Simulation summary

With TASK, we obtain for KBrF2 in P63/mmc a mean electron mass of 1.92 m_e.